Relaxed structures from a DFT study of interstitial W in Al7BN8 (Cm)

They can include metastable forms and reference structures, such as a clean host or a free molecule. Learned potentials proposed many of the starting structures, and made any amorphous part.

A periodic cell (Al42B6N48W, charge +3, net moment 1 μB), relaxed in HSE06 with forces of up to 0.14 eV/Å left:
97
Lattice="9.7657 0 0.0055 4.8829 -9.1373 0.0027 -0.0177 0 -10.5579" pbc="T T T"
Al 5.004 -0.03 -10.551
Al 4.998 -6.102 -10.537
N 12.876 -6.103 -10.46
Al 9.882 -3.046 -10.539
N 3.138 -0.004 -10.538
Al 2.447 -4.518 -9.83
N 5.471 -7.66 -9.67
Al 7.327 -7.656 -9.709
Al 12.243 -7.673 -9.696
Al 7.386 -4.572 -9.712
N 5.528 -4.549 -9.692
Al 7.361 -1.624 -9.663
Al 2.486 -1.474 -9.657
N 10.361 -7.616 -9.618
N 10.361 -4.61 -9.605
N 5.481 -1.564 -9.615
N 10.378 -1.517 -9.62
N 3.243 -4.19 -8.072
Al 9.608 -7.742 -7.953
N 12.908 -7.956 -7.912
Al 5.044 -7.701 -7.889
Al 5.211 -4.493 -7.909
Al 9.708 -4.538 -7.873
Al 9.849 -1.589 -7.864
Al 4.934 -1.51 -7.858
N 7.773 -7.756 -7.809
N 7.812 -4.502 -7.796
N 7.949 -1.86 -7.823
N 3.034 -1.295 -7.782
B 2.882 -5.298 -7.481
N 10.456 -9.081 -6.987
N 10.247 -6.173 -6.956
N 5.402 -6.097 -6.991
Al 7.301 -6.129 -6.957
B 7.341 -3.096 -6.986
N 10.429 -3.108 -6.985
N 5.73 -2.994 -6.975
Al 7.392 -0.368 -7.004
N 0.816 -0.064 -6.991
B 2.419 -0.013 -6.994
Al 2.469 -2.843 -6.935
W 11.915 -6.958 -6.547
N 7.863 -3.061 -5.399
N 2.97 -0.006 -5.402
N 12.833 -9.077 -5.287
Al 9.756 -3.064 -5.257
Al 0.118 -0.014 -5.251
Al 4.852 -0.011 -5.257
Al 4.938 -6.105 -5.18
N 7.872 -6.109 -5.214
N 3.11 -3.076 -5.248
Al 4.993 -3.047 -5.235
Al 9.682 -6.068 -5.087
N 12.808 -6.191 -4.979
N 10.398 -7.627 -4.365
N 10.354 -1.56 -4.359
N 5.494 -1.491 -4.364
N 5.473 -7.639 -4.317
Al 7.332 -7.632 -4.32
N 5.476 -4.573 -4.328
Al 7.335 -4.583 -4.319
N 10.357 -4.557 -4.325
Al 2.473 -4.513 -4.253
Al 2.479 -1.558 -4.346
Al 7.367 -1.521 -4.345
Al 12.269 -7.776 -4.055
Al 4.956 -1.543 -2.579
Al 9.844 -1.529 -2.567
Al 4.991 -7.654 -2.52
Al 9.821 -7.618 -2.533
N 7.922 -7.502 -2.513
N 7.921 -4.722 -2.507
Al 4.954 -4.557 -2.546
Al 9.833 -4.582 -2.532
N 3.038 -4.432 -2.455
N 3.041 -1.663 -2.535
N 7.926 -1.402 -2.527
N 12.84 -7.807 -2.341
N 5.713 -6.099 -1.73
B 7.343 -6.097 -1.721
N 10.444 -6.106 -1.701
Al 12.28 -6.102 -1.655
Al 7.391 -3.059 -1.713
N 10.6 -3.053 -1.725
B 2.468 -3.024 -1.723
N 5.558 -3.04 -1.718
N 0.682 -0.037 -1.7
Al 2.513 -0.027 -1.702
N 5.718 -0.014 -1.737
B 7.357 -0.048 -1.659
N 2.988 -2.995 -0.182
N 7.881 -6.119 -0.141
N 7.855 -0.08 -0.12
Al 9.77 -6.116 0.006
N 8.041 -3.078 0.002
Al 4.889 -3.044 -0.017
Al 9.759 -0.04 0.001

A periodic cell (Al42B6N48W, charge +2, net moment 2 μB), relaxed in HSE06 with forces of up to 0.22 eV/Å left:
97
Lattice="9.7657 0 0.0055 4.8829 -9.1373 0.0027 -0.0177 0 -10.5579" pbc="T T T"
Al 4.897 -3.041 -10.552
Al 4.994 -6.067 -10.506
Al 9.78 -6.111 -10.549
N 12.882 -6.118 -10.531
Al 9.877 -3.085 -10.504
N 7.999 -3.034 -10.534
Al 0.259 -0.007 -10.372
N 2.933 -0.007 -10.441
Al 4.777 -0.007 -10.352
N 8.1 -0.007 -10.342
N 5.528 -7.561 -9.575
Al 7.373 -7.578 -9.579
N 10.378 -7.628 -9.628
Al 2.505 -4.61 -9.638
N 10.391 -4.627 -9.631
N 5.508 -4.524 -9.634
Al 7.388 -4.542 -9.636
Al 2.491 -1.574 -9.582
N 10.412 -1.591 -9.573
N 5.495 -1.523 -9.632
Al 12.27 -7.559 -9.544
Al 7.387 -1.592 -9.547
Al 4.974 -4.578 -7.859
Al 9.857 -4.574 -7.856
N 7.95 -7.745 -7.771
Al 4.97 -7.584 -7.814
Al 9.859 -7.627 -7.818
N 3.059 -4.71 -7.809
N 7.942 -4.442 -7.807
Al 9.852 -1.568 -7.811
Al 4.977 -1.525 -7.821
N 3.067 -1.407 -7.774
N 12.818 -7.467 -7.736
N 7.935 -1.685 -7.74
N 5.572 -6.07 -6.984
Al 7.408 -6.075 -6.981
N 10.619 -6.096 -7.013
B 12.247 -6.083 -6.987
Al 2.525 -3.076 -6.984
N 5.736 -3.056 -7.016
B 7.364 -3.069 -6.99
N 10.455 -3.081 -6.982
N 0.844 -0.007 -7.032
B 2.483 -0.007 -7.014
N 5.574 -0.007 -6.978
Al 7.408 -0.007 -6.96
N 12.749 -6.063 -5.421
N 7.867 -3.089 -5.424
N 3.027 -0.007 -5.428
Al 4.882 -6.076 -5.292
N 8.066 -6.084 -5.265
Al 9.935 -6.075 -5.272
N 3.183 -3.068 -5.267
Al 5.052 -3.077 -5.275
Al 9.765 -3.076 -5.29
Al 0.135 -0.007 -5.284
Al 4.915 -0.007 -5.268
N 8.017 -0.007 -5.213
Al 7.385 -7.588 -4.479
Al 2.502 -1.564 -4.482
N 5.546 -7.591 -4.448
Al 12.28 -7.592 -4.415
Al 7.395 -4.625 -4.36
Al 2.512 -4.527 -4.363
Al 7.398 -1.56 -4.418
N 10.429 -1.561 -4.445
N 10.387 -7.632 -4.325
N 5.513 -4.609 -4.334
N 10.396 -4.543 -4.331
N 5.504 -1.52 -4.328
Al 9.588 -7.43 -2.679
N 13.098 -7.436 -2.685
Al 4.705 -1.722 -2.683
N 8.217 -1.717 -2.688
Al 5.288 -7.49 -2.648
N 7.727 -7.44 -2.562
Al 4.965 -4.554 -2.567
Al 9.848 -4.6 -2.564
N 2.843 -1.711 -2.563
Al 10.173 -1.661 -2.645
N 7.938 -4.746 -2.501
N 3.056 -4.405 -2.503
N 4.803 -0.007 -1.764
B 6.117 -0.008 -1.809
N 10.439 -6.145 -1.728
N 5.749 -6.004 -1.67
B 7.329 -6.027 -1.696
Al 12.288 -6.029 -1.704
N 10.633 -3.15 -1.668
B 2.446 -3.124 -1.697
Al 7.405 -3.123 -1.708
N 5.557 -3.007 -1.732
N 0.596 -0.006 -1.702
Al 2.573 -0.006 -1.692
W 8.084 -0.008 -1.737
N 7.907 -6.09 -0.124
N 3.025 -3.061 -0.126

A periodic cell (Al42B6N48W, charge +1, net moment 1 μB), relaxed in HSE06 with forces of up to 0.39 eV/Å left:
97
Lattice="9.7657 0 0.0055 4.8829 -9.1373 0.0027 -0.0177 0 -10.5579" pbc="T T T"
N 8.016 -3.047 -10.499
Al 2.506 -4.609 -9.758
Al 2.504 -1.485 -9.762
Al 7.386 -4.587 -9.674
N 10.435 -4.597 -9.728
Al 7.384 -1.506 -9.681
N 10.433 -1.494 -9.73
N 5.507 -7.651 -9.627
Al 7.39 -7.656 -9.647
N 10.39 -7.579 -9.625
Al 12.274 -7.574 -9.645
N 5.492 -4.567 -9.634
N 5.491 -1.524 -9.634
N 8.233 -4.784 -7.973
Al 4.724 -4.738 -7.969
Al 4.714 -1.347 -7.972
N 8.23 -1.308 -7.978
Al 4.961 -7.595 -7.857
Al 9.844 -7.632 -7.855
N 2.857 -4.767 -7.852
Al 10.157 -4.685 -7.92
Al 10.168 -1.408 -7.921
N 2.849 -1.328 -7.856
N 7.935 -7.782 -7.79
N 12.818 -7.448 -7.787
N 4.782 -3.042 -7.086
B 6.134 -3.032 -7.144
W 8.034 -3.037 -7.067
B 7.33 -9.065 -6.99
Al 12.285 -9.074 -6.991
N 5.753 -9.042 -6.96
Al 7.405 -6.155 -6.995
N 10.639 -6.188 -6.96
B 12.215 -6.159 -6.992
N 5.556 -6.051 -7.026
Al 2.602 -3.048 -6.978
N 10.396 -3.047 -6.981
N 5.552 -0.039 -7.027
N 7.911 -9.127 -5.413
N 12.796 -6.103 -5.407
Al 4.919 -6.079 -5.287
N 8.02 -6.074 -5.261
Al 4.918 -0.013 -5.288
N 8.019 -0.021 -5.262
Al 5.016 -9.113 -5.239
Al 9.901 -6.118 -5.238
N 2.982 -3.047 -5.166
Al 4.839 -3.045 -5.148
Al 10.018 -3.048 -5.112
N 8.152 -3.049 -5.037
N 10.41 -7.665 -4.364
Al 12.291 -7.651 -4.366
N 5.527 -7.566 -4.367
Al 7.408 -7.579 -4.369
N 5.515 -4.562 -4.369
N 5.513 -1.528 -4.368
Al 2.522 -4.603 -4.318
Al 7.412 -4.607 -4.293
N 10.447 -4.631 -4.305
Al 2.52 -1.49 -4.319
Al 7.41 -1.489 -4.295
N 10.445 -1.463 -4.306
Al 4.991 -7.618 -2.593
Al 9.874 -7.612 -2.591
Al 4.997 -4.56 -2.564
Al 9.871 -4.606 -2.552
Al 4.996 -1.532 -2.564
Al 9.87 -1.488 -2.552
N 12.842 -7.746 -2.535
N 7.96 -7.484 -2.538
N 7.952 -4.728 -2.47
N 3.087 -4.446 -2.499
N 3.086 -1.645 -2.5
N 7.951 -1.365 -2.471
N 5.75 -6.094 -1.752
N 10.626 -3.046 -1.755
N 5.585 -9.112 -1.714
Al 7.422 -9.115 -1.713
N 10.633 -9.135 -1.75
B 12.264 -9.13 -1.718
B 7.381 -6.099 -1.719
N 10.468 -6.118 -1.712
Al 12.305 -6.114 -1.71
B 2.5 -3.047 -1.739
N 5.593 -3.046 -1.712
Al 7.428 -3.046 -1.69
N 12.761 -9.112 -0.15
N 7.878 -6.118 -0.152
N 3.042 -3.047 -0.155
Al 4.893 -9.124 -0.019
N 8.075 -9.115 0.002
Al 9.945 -9.11 -0.009
Al 5.062 -6.119 -0.01
Al 9.777 -6.105 -0.017
N 12.959 -6.114 0.005
Al 4.931 -3.047 -0.002
Al 9.918 -3.047 -0.003

A periodic cell (Al42B6N48W), relaxed in HSE06 with forces of up to 0.37 eV/Å left:
97
Lattice="9.7657 0 0.0055 4.8829 -9.1373 0.0027 -0.0177 0 -10.5579" pbc="T T T"
Al 5.001 -6.079 -10.517
N 12.884 -6.121 -10.531
Al 9.884 -3.073 -10.514
N 8.002 -3.03 -10.534
Al 0.243 -0.007 -10.404
N 2.972 -0.007 -10.42
Al 4.844 -0.007 -10.44
N 8.143 -0.007 -10.264
N 5.549 -7.562 -9.577
Al 7.391 -7.59 -9.582
N 10.368 -7.621 -9.621
Al 12.264 -7.586 -9.565
Al 2.506 -4.612 -9.649
N 10.391 -4.621 -9.633
N 5.508 -4.531 -9.635
Al 7.39 -4.539 -9.646
Al 2.508 -1.561 -9.585
Al 7.381 -1.566 -9.568
N 10.432 -1.59 -9.574
N 5.486 -1.531 -9.624
Al 4.97 -4.579 -7.864
Al 9.853 -4.573 -7.861
N 7.946 -7.744 -7.756
Al 4.965 -7.587 -7.828
Al 9.855 -7.631 -7.825
N 3.055 -4.704 -7.812
N 7.938 -4.447 -7.81
Al 9.848 -1.565 -7.826
Al 4.973 -1.521 -7.827
N 3.064 -1.407 -7.758
N 12.811 -7.459 -7.737
N 7.928 -1.692 -7.741
N 5.561 -6.073 -6.984
Al 7.398 -6.076 -6.979
N 10.61 -6.094 -7.014
B 12.244 -6.095 -6.982
Al 2.516 -3.075 -6.982
N 5.727 -3.058 -7.017
B 7.362 -3.057 -6.985
N 10.444 -3.078 -6.982
N 0.838 -0.007 -7.03
B 2.48 -0.007 -6.999
N 5.573 -0.007 -6.977
Al 7.408 -0.007 -6.959
N 12.741 -6.076 -5.422
N 7.859 -3.076 -5.426
N 3.028 -0.007 -5.414
Al 4.875 -6.093 -5.284
N 8.054 -6.069 -5.267
Al 9.923 -6.071 -5.27
N 3.171 -3.083 -5.27
Al 5.04 -3.082 -5.273
Al 9.758 -3.059 -5.281
Al 0.137 -0.008 -5.273
Al 4.916 -0.008 -5.262
N 8.017 -0.008 -5.216
Al 7.398 -7.576 -4.451
Al 2.516 -1.576 -4.453
N 5.563 -7.595 -4.447
Al 12.269 -7.609 -4.368
Al 7.389 -4.609 -4.353
Al 2.506 -4.542 -4.355
N 10.446 -1.557 -4.444
Al 7.386 -1.544 -4.371
N 10.374 -7.62 -4.345
N 5.505 -4.615 -4.339
N 10.388 -4.537 -4.337
N 5.491 -1.532 -4.348
Al 9.636 -7.474 -2.655
N 13.129 -7.397 -2.706
N 8.247 -1.757 -2.709
Al 4.756 -1.677 -2.656
Al 5.246 -7.523 -2.634
N 7.755 -7.4 -2.564
Al 4.951 -4.567 -2.566
Al 9.835 -4.586 -2.564
N 2.874 -1.75 -2.565
Al 10.13 -1.629 -2.631
N 7.928 -4.73 -2.499
N 3.044 -4.421 -2.502
N 4.731 -0.005 -1.797
B 6.128 -0.007 -1.799
N 10.428 -6.12 -1.731
Al 12.279 -6.068 -1.715
N 5.754 -6.015 -1.679
B 7.331 -6.036 -1.726
B 2.449 -3.115 -1.727
Al 7.396 -3.084 -1.718
N 10.638 -3.138 -1.677
N 5.546 -3.032 -1.733
N 0.659 -0.006 -1.702
Al 2.639 -0.006 -1.691
W 7.963 -0.01 -1.718
N 7.912 -6.087 -0.114
N 3.029 -3.064 -0.117
Al 9.798 -6.111 0.004
Al 4.915 -3.041 0.002

A periodic cell (Al42B6N48W, charge -1, net moment 1 μB), relaxed in HSE06 with forces of up to 0.36 eV/Å left:
97
Lattice="9.7657 0 0.0055 4.8829 -9.1373 0.0027 -0.0177 0 -10.5579" pbc="T T T"
Al 7.376 -4.627 -9.824
Al 7.376 -1.465 -9.823
Al 2.501 -4.584 -9.715
N 5.498 -4.566 -9.694
N 10.408 -4.592 -9.73
Al 2.501 -1.507 -9.716
N 5.498 -1.526 -9.694
N 10.408 -1.5 -9.731
N 5.485 -7.652 -9.644
Al 7.368 -7.681 -9.636
N 10.368 -7.577 -9.643
Al 12.251 -7.548 -9.634
N 8.069 -4.833 -8.085
N 8.071 -1.259 -8.083
Al 4.944 -7.599 -7.873
Al 9.828 -7.631 -7.871
N 2.978 -4.71 -7.855
Al 4.88 -4.621 -7.929
Al 9.944 -4.643 -7.943
Al 4.879 -1.471 -7.929
Al 9.945 -1.45 -7.943
N 2.977 -1.38 -7.855
N 7.918 -7.816 -7.794
N 12.799 -7.412 -7.791
W 7.51 -3.047 -7.233
N 5.39 -3.046 -7.137
N 10.377 -3.047 -7.074
N 5.732 -9.106 -7.027
B 7.347 -9.134 -7.034
Al 12.274 -9.064 -6.99
Al 7.391 -6.165 -6.993
N 5.55 -6.084 -7.031
N 10.615 -6.123 -7.025
B 12.229 -6.094 -7.031
Al 2.515 -3.046 -7.016
N 5.55 -0.009 -7.031
N 12.774 -6.068 -5.437
B 7.715 -3.045 -5.391
N 3.01 -0.023 -5.442
Al 5.024 -9.131 -5.284
N 12.913 -9.085 -5.25
Al 4.895 -6.09 -5.31
N 8.03 -6.143 -5.253
Al 9.907 -6.097 -5.282
N 3.14 -3.046 -5.28
Al 5.073 -3.046 -5.307
Al 9.814 -3.046 -5.251
Al 4.895 -0.003 -5.311
N 5.522 -7.586 -4.39
Al 7.399 -7.646 -4.386
N 10.403 -7.643 -4.388
Al 12.28 -7.582 -4.384
N 5.482 -4.615 -4.354
N 10.436 -4.579 -4.394
Al 2.533 -4.534 -4.392
Al 2.532 -1.557 -4.392
N 5.482 -1.477 -4.355
N 10.435 -1.513 -4.394
Al 7.346 -4.786 -4.183
Al 7.347 -1.306 -4.184
N 8.104 -3.046 -4.018
N 12.82 -7.663 -2.554
Al 4.965 -7.625 -2.614
N 7.939 -7.566 -2.557
Al 9.848 -7.605 -2.611
Al 4.961 -4.568 -2.578
Al 9.813 -4.593 -2.633
Al 4.96 -1.525 -2.579
Al 9.813 -1.499 -2.632
N 3.049 -4.416 -2.533
N 3.047 -1.675 -2.534
N 7.913 -4.917 -2.393
N 7.914 -1.175 -2.393
Al 7.448 -3.046 -1.899
N 5.559 -9.136 -1.755
N 10.442 -6.092 -1.753
B 2.473 -3.046 -1.778
N 5.594 -3.045 -1.769
N 10.58 -3.046 -1.796
N 10.586 -9.102 -1.745
B 12.256 -9.055 -1.694
B 7.373 -6.175 -1.697
N 5.704 -6.128 -1.747
Al 12.274 -6.062 -1.725
Al 2.508 -0.029 -1.731
N 12.76 -9.029 -0.163
N 7.877 -6.201 -0.166
N 3.024 -3.046 -0.175
N 8.013 -3.046 -0.06
Al 4.892 -9.125 -0.047
Al 9.895 -9.109 -0.011
Al 5.012 -6.121 -0.013
Al 9.775 -6.104 -0.045
N 12.912 -6.085 0.001
Al 4.932 -3.046 -0.049
Al 9.898 -3.046 -0.043
N 3.146 -0.007 -0.004

A periodic cell (Al42B6N48W, charge -2, net moment 2 μB), relaxed in HSE06 with forces of up to 0.20 eV/Å left:
97
Lattice="9.7657 0 0.0055 4.8829 -9.1373 0.0027 -0.0177 0 -10.5579" pbc="T T T"
Al 7.388 -4.588 -9.801
Al 7.389 -1.504 -9.801
Al 2.51 -4.581 -9.713
N 5.497 -4.564 -9.695
N 10.421 -4.587 -9.741
Al 2.51 -1.51 -9.713
N 5.497 -1.527 -9.695
N 10.421 -1.505 -9.742
N 5.479 -7.66 -9.646
Al 7.365 -7.675 -9.638
N 10.362 -7.569 -9.644
Al 12.248 -7.554 -9.636
N 8.089 -4.873 -8.106
N 8.091 -1.218 -8.106
Al 9.936 -4.643 -7.961
Al 9.937 -1.449 -7.961
Al 4.941 -7.604 -7.874
Al 9.824 -7.626 -7.872
N 2.992 -4.703 -7.855
Al 4.899 -4.612 -7.924
Al 4.898 -1.479 -7.924
N 2.991 -1.387 -7.855
N 7.916 -7.824 -7.795
N 12.797 -7.405 -7.793
N 5.424 -3.045 -7.122
W 7.552 -3.046 -7.129
N 10.38 -3.046 -7.093
N 5.737 -9.112 -7.033
B 7.35 -9.136 -7.035
Al 12.28 -9.067 -6.994
Al 7.396 -6.162 -6.997
N 5.55 -6.089 -7.03
N 10.62 -6.117 -7.031
B 12.233 -6.093 -7.032
Al 2.519 -3.046 -7.014
N 5.55 -0.003 -7.03
N 12.772 -6.062 -5.443
N 3.008 -0.029 -5.447
Al 9.773 -9.133 -5.308
N 12.913 -9.054 -5.253
N 8.03 -6.175 -5.256
Al 4.89 -6.097 -5.311
Al 9.902 -6.091 -5.289
N 3.154 -3.046 -5.282
Al 5.116 -3.046 -5.293
B 7.747 -3.046 -5.257
Al 9.816 -3.046 -5.273
Al 0.136 0 -5.294
Al 7.392 -7.66 -4.384
N 5.517 -7.595 -4.391
N 10.398 -7.634 -4.389
Al 12.274 -7.569 -4.382
N 10.442 -4.577 -4.403
Al 2.539 -4.53 -4.392
Al 2.539 -1.562 -4.392
N 10.441 -1.515 -4.403
N 5.464 -4.633 -4.342
N 5.464 -1.459 -4.343
Al 7.34 -4.794 -4.214
Al 7.341 -1.299 -4.215
N 8.137 -3.047 -3.867
Al 9.776 -4.579 -2.652
Al 9.777 -1.514 -2.651
Al 4.951 -7.632 -2.615
N 7.929 -7.595 -2.559
Al 9.834 -7.597 -2.612
N 12.81 -7.634 -2.555
Al 4.963 -4.576 -2.57
Al 4.962 -1.516 -2.571
N 3.049 -4.413 -2.532
N 3.047 -1.679 -2.532
N 7.887 -4.965 -2.41
N 7.888 -1.127 -2.411
Al 7.454 -3.046 -1.949
N 10.427 -6.079 -1.76
B 2.469 -3.046 -1.785
N 5.595 -3.045 -1.774
N 10.59 -3.046 -1.809
N 0.661 -0.012 -1.764
N 10.572 -9.086 -1.741
B 12.241 -9.04 -1.695
B 7.357 -6.189 -1.697
N 5.689 -6.144 -1.742
Al 12.26 -6.046 -1.723
Al 2.495 -0.045 -1.728
N 12.745 -9.034 -0.164
N 7.862 -6.195 -0.167
N 3.031 -3.046 -0.175
Al 4.938 -3.046 -0.053
N 8.032 -3.046 -0.12
Al 9.907 -3.046 -0.062
Al 9.897 -9.107 -0.006
Al 14.641 -9.136 -0.045
Al 5.014 -6.122 -0.008
Al 9.758 -6.093 -0.048
N 12.909 -6.085 0.002
N 3.144 -0.006 -0.003

A periodic cell (Al42B6N48W, charge -3, net moment 3 μB), relaxed in HSE06 with forces of up to 0.14 eV/Å left:
97
Lattice="9.7657 0 0.0055 4.8829 -9.1373 0.0027 -0.0177 0 -10.5579" pbc="T T T"
Al 7.386 -4.581 -9.79
Al 7.386 -1.511 -9.79
Al 2.506 -4.587 -9.701
N 5.495 -4.573 -9.705
N 10.419 -4.581 -9.737
Al 2.506 -1.504 -9.7
N 5.494 -1.519 -9.706
N 10.42 -1.512 -9.737
N 5.473 -7.665 -9.647
Al 7.36 -7.666 -9.633
N 10.356 -7.565 -9.646
Al 12.243 -7.563 -9.631
N 8.101 -4.893 -8.12
N 8.101 -1.196 -8.121
Al 4.935 -7.627 -7.872
Al 9.818 -7.604 -7.87
N 3.015 -4.746 -7.861
Al 4.907 -4.635 -7.934
Al 9.923 -4.588 -7.941
Al 4.906 -1.457 -7.934
Al 9.923 -1.504 -7.941
N 3.015 -1.344 -7.862
N 7.91 -7.815 -7.793
N 12.791 -7.413 -7.791
N 5.278 -3.046 -7.127
W 7.436 -3.046 -7.113
N 10.569 -3.046 -7.112
B 2.468 -0.004 -7.053
N 5.736 -9.13 -7.036
N 10.431 -9.121 -7.025
Al 12.277 -9.08 -6.997
N 5.548 -6.109 -7.028
Al 7.394 -6.148 -7
N 10.618 -6.101 -7.035
B 12.233 -6.088 -7.047
Al 2.655 -3.046 -7.024
N 12.775 -6.064 -5.435
Al 9.889 -3.046 -5.362
N 3.01 -0.028 -5.439
Al 9.772 -9.13 -5.306
N 12.912 -9.054 -5.253
N 8.029 -6.174 -5.255
Al 4.888 -6.1 -5.309
Al 9.903 -6.081 -5.294
Al 5.122 -3.046 -5.279
B 7.841 -3.046 -5.253
Al 0.137 -0.011 -5.299
N 3.172 -3.046 -5.248
Al 7.389 -7.658 -4.386
N 5.514 -7.602 -4.39
N 10.395 -7.628 -4.388
Al 12.271 -7.571 -4.384
N 10.45 -4.572 -4.404
Al 2.543 -4.532 -4.386
Al 2.542 -1.56 -4.386
N 10.449 -1.52 -4.404
N 5.461 -4.641 -4.334
N 5.461 -1.452 -4.335
Al 7.339 -4.774 -4.23
Al 7.34 -1.318 -4.231
N 8.123 -3.046 -3.823
Al 9.759 -4.563 -2.666
Al 9.76 -1.529 -2.665
Al 4.943 -7.64 -2.615
N 7.922 -7.603 -2.559
Al 9.826 -7.589 -2.613
N 12.804 -7.626 -2.556
Al 4.965 -4.581 -2.564
Al 4.964 -1.511 -2.566
N 3.051 -4.413 -2.521
N 3.05 -1.679 -2.521
N 7.877 -4.978 -2.416
N 7.877 -1.114 -2.416
Al 7.447 -3.045 -1.959
N 10.416 -6.068 -1.761
B 2.467 -3.046 -1.777
N 5.588 -3.046 -1.769
N 10.593 -3.047 -1.807
N 0.65 -0.023 -1.765
N 10.564 -9.076 -1.739
B 12.236 -9.036 -1.694
N 5.682 -6.154 -1.74
B 7.353 -6.193 -1.696
Al 12.25 -6.042 -1.721
Al 2.485 -0.049 -1.726
N 12.739 -9.036 -0.169
N 7.857 -6.193 -0.171
N 3.03 -3.046 -0.164
N 8.03 -3.046 -0.129
Al 9.906 -3.046 -0.062
Al 9.887 -9.101 -0.007
Al 5.004 -6.129 -0.009
Al 9.752 -6.081 -0.042
N 12.899 -6.091 0.003
Al 4.934 -3.046 -0.045
N 3.133 0 -0.002
Al 9.752 -0.011 -0.041

A periodic cell (Al42B6N48W, charge -4, net moment 2 μB), relaxed in HSE06 with forces of up to 0.25 eV/Å left:
97
Lattice="9.7657 0 0.0055 4.8829 -9.1373 0.0027 -0.0177 0 -10.5579" pbc="T T T"
N 7.989 -9.13 -10.54
Al 2.508 -4.581 -9.787
Al 7.379 -4.589 -9.785
N 10.412 -4.583 -9.76
N 10.357 -7.577 -9.668
Al 12.248 -7.557 -9.706
N 5.491 -4.574 -9.699
Al 2.498 -1.492 -9.681
N 5.479 -1.534 -9.68
Al 7.375 -1.537 -9.741
N 10.408 -1.497 -9.72
N 5.482 -7.65 -9.649
Al 7.364 -7.654 -9.633
N 8.083 -4.876 -8.093
N 8.096 -1.214 -8.052
Al 9.937 -4.642 -7.976
Al 4.934 -7.594 -7.876
Al 9.825 -7.629 -7.891
N 12.793 -7.42 -7.88
N 2.985 -4.688 -7.945
Al 4.884 -4.624 -7.93
Al 4.891 -1.481 -7.911
Al 9.942 -1.449 -7.934
N 7.917 -7.822 -7.79
N 2.985 -1.38 -7.826
W 7.528 -3.043 -7.168
N 10.599 -6.123 -7.08
B 12.239 -6.096 -7.121
N 5.387 -3.053 -7.118
N 10.402 -3.055 -7.097
N 5.738 -9.106 -7.022
N 10.439 -9.136 -7.028
Al 12.29 -9.026 -6.967
Al 7.391 -6.161 -6.976
N 5.546 -6.09 -7.014
Al 2.538 -3.082 -7.002
B 2.474 -0.002 -7.021
N 12.742 -6.058 -5.679
N 3.025 -0.037 -5.437
Al 5.015 -9.128 -5.277
Al 9.799 -9.123 -5.295
N 8.054 -6.171 -5.251
Al 4.824 -6.093 -5.265
Al 9.945 -6.096 -5.301
N 3.144 -3.097 -5.251
Al 9.833 -3.06 -5.269
Al 5.093 -3.049 -5.288
B 7.757 -3.021 -5.3
N 12.912 -8.999 -5.213
Al 7.41 -7.657 -4.372
N 5.545 -7.603 -4.391
N 10.428 -7.631 -4.388
N 5.501 -4.608 -4.361
N 10.46 -4.583 -4.405
Al 2.539 -1.589 -4.383
N 10.439 -1.516 -4.4
Al 12.351 -7.411 -4.286
Al 2.599 -4.686 -4.316
N 5.475 -1.464 -4.34
Al 7.359 -4.783 -4.214
Al 7.353 -1.269 -4.186
N 8.129 -3.047 -3.918
Al 9.822 -4.577 -2.651
Al 4.871 -7.587 -2.632
Al 9.88 -7.612 -2.611
Al 4.879 -4.617 -2.608
Al 4.947 -1.539 -2.567
Al 9.775 -1.496 -2.637
N 7.958 -7.569 -2.549
N 3.036 -1.609 -2.525
N 12.749 -7.869 -2.41
N 7.918 -4.948 -2.408
N 3.005 -4.222 -2.435
N 7.885 -1.223 -2.367
Al 12.335 -6.059 -1.928
Al 7.443 -3.078 -1.936
N 5.533 -9.117 -1.762
N 10.463 -6.082 -1.778
N 5.579 -3.08 -1.78
B 2.466 -2.972 -1.754
N 10.562 -3.006 -1.79
Al 7.368 -9.135 -1.721
B 12.259 -9.115 -1.654
B 7.374 -6.178 -1.701
N 5.723 -6.141 -1.743
N 5.658 -0.001 -1.727
N 7.881 -6.184 -0.162
N 12.74 -9.103 -0.109
Al 9.783 -6.093 -0.08
N 12.905 -6.087 -0.085
Al 4.927 -3.052 -0.058
N 8.017 -3.058 -0.097
N 3.024 -2.991 -0.138
Al 9.886 -3.034 -0.056
Al 9.879 -9.124 -0.006
Al 14.633 -9.133 -0.043
Al 5.002 -6.121 -0.033
